Within HSE06 hybrid DFT, PTeTh [P21/c] is found to have a net magnetic moment of 0.00 μB/atom.
Within r2SCAN meta-GGA, (H3O)Cs3(SO4)2·H2O [Cm] is found to have a computed least direct gap of 5.11 eV.
Sr4Co2Fe2O11 (strontium cobalt iron oxide) [Fmmm] was studied in r²SCAN+U, where its largest atomic moment equals 3.71 μB, its magnetisation equals 0.00 T and its lead of parallel spins over the best other order equals -88 meV per magnetic atom.
Na2Mn(SO4)F2 [C2/m] (element: Na) was studied in r2SCAN meta-GGA, where its mean binding energy of the Na equals 3.88 eV per atom, its mean voltage for removing all the Na equals 3.88 V, its swelling with the Na, against the emptied crystal equals 24.3 %, its energy above rivals with all the Na removed equals 10 meV per atom and its specific energy as a cathode for Na equals 886 Wh/kg.
Within DD-RSH-CAM with spin-orbit coupling, TlInBrCl [P21/m] is found to have a computed excess of the least direct gap over the band gap by DD-RSH-CAM of 0.17 eV.
Within r²SCAN0, K3AcBr6 (potassium actinium bromide) [C2/m] is found to have a computed least direct gap of 6.50 eV, a density of 3.31 g/cm³ and an energy above competing phases of 61 meV/atom.
La4O4SSe [C2/c] was studied in DFT (PBE), where its formation energy equals -3.12 eV/atom.
Cs2KAuF6 (cesium potassium gold fluoride) [P4/mmm] was studied in r²SCAN+rVV10, where its net magnetic moment equals 0.00 μB/atom.
Within r²SCAN+U, BaLaFe2O6 (barium lanthanum iron oxide) [P4/mmm] is found to have a largest atomic moment of 3.74 μB, a magnetisation of 0.00 T, a size of the spin polarisation at Fermi level of 0.0 % and a lead of parallel spins over the best other order of -21 meV per magnetic atom.
NaMoBr4 (sodium molybdenum bromide) [I41md] was studied in r2SCAN meta-GGA, where its largest atomic moment equals 2.10 μB, its magnetisation equals 0.00 T and its lead of parallel spins over the best other order equals -5 meV per magnetic atom.
NaCo2ScO6 (sodium cobalt scandium oxide) [Pmc21] was studied in HSE06 hybrid DFT, where its computed band gap equals 1.35 eV.
Within LDA against the same mixture, C3Li5NaO9 [P1] (compare: mixture) is found to have an energy in LDA above the mixture of its competing phases of 17 meV per atom.